DFT results

DFT-r2SCAN predicts that Heusler Ru2TaAl (space group Fm-3m) has a density of 11.73 g/cc, a crystal binding energy relative to isolated atoms of 6.87 eV per atom and a N(EF) of 0.01 per eV per atom.

r2SCAN+U predicts that LiNiMnO4 (space group #74) has a theoretical energy band gap of 1.14 eV.